| Crystal | Space group | Case | Functional | Remark | Result |
|---|---|---|---|---|---|
| Sc2Ru2Al | Immm | ε_biax = +1.6% in the (001) plane, all other strains zero | PBEsol | - | DOS within ~0.2 eV of EF 0.672 states/eV per atom; ΔE vs. the undeformed cell 9.314 meV atom⁻¹; half-trace of the in-plane stress tensor (compression negative) 5.282 GPa |
| TaWMo2As4 | Amm2 | with the lattice vectors of TaWMo2P4 | r2SCAN | - | DOS within ~0.2 eV of EF 0.344 states/eV per atom |
| CuNiSn | P4/nmm | - | MS-B86bl | - | DOS within ~0.2 eV of EF 0.569 states/eV per atom |
| FeCo2AlC | P4/mmm | - | WC | - | DOS within ~0.2 eV of EF 0.731 states/eV per atom; electron spin polarization in an energy window around EF -36.92 %; largest atomic spin magnetic moment 0.598 μB |
| RhAg4 | I4/m | uniaxially strained by +2.4% along [001], zero transverse strain | PBEsol | - | DOS within ~0.2 eV of EF 0.494 states/eV per atom; ΔE vs. the undeformed cell 4.887 meV atom⁻¹; uniaxial stress (+ tensile, − compressive) 3.994 GPa |
| CaAg5Si | P4/mmm | with the lattice vectors of CaPd5Si | PBEsol | - | DOS within ~0.2 eV of EF 0.362 states/eV per atom |
| TiAuIn2 | P4/mmm | - | MS2 | - | DOS within ~0.2 eV of EF 0.540 states/eV per atom; avg. Fermi velocity vF 4.506 10⁵ m/s |
| AgLa | Pm-3m | with the lattice vectors of MgLa | HSE06 | - | DOS within ~0.2 eV of EF 0.625 states/eV per atom; avg. Fermi velocity vF 6.757 10⁵ m/s |
| Ti4Zn | I4/mmm | - | HSEsol | doubtful: it relaxed to a cell whose proportions differ from the given one's by over 8% | DOS within ~0.2 eV of EF 0.744 states/eV per atom; shear modulus (VRH average) 68.18 GPa; Hill Young's modulus EH 173.8 GPa; elastic modulus C11 236.6 GPa; elastic modulus C12 32.17 GPa; elastic modulus C13 116.5 GPa |
| MgPtPd2 | P4/mmm | - | PBEsol | - | DOS within ~0.2 eV of EF 0.959 states/eV per atom; shear modulus (VRH average) 59.88 GPa; Hill Young's modulus EH 160.8 GPa; elastic modulus C11 214.8 GPa; elastic modulus C12 138.8 GPa; elastic modulus C13 151.2 GPa |
| La4Ag3Zn | P4/mmm | at 8 GPa | revTPSS | - | DOS within ~0.2 eV of EF 1.026 states/eV per atom |
| BaMgGa2Al | I-4m2 | - | HSE06 | - | DOS within ~0.2 eV of EF 0.290 states/eV per atom; shear modulus (VRH average) 38.32 GPa; Hill Young's modulus EH 90.91 GPa; elastic modulus C11 88.98 GPa; elastic modulus C12 28.25 GPa; elastic modulus C13 29.53 GPa |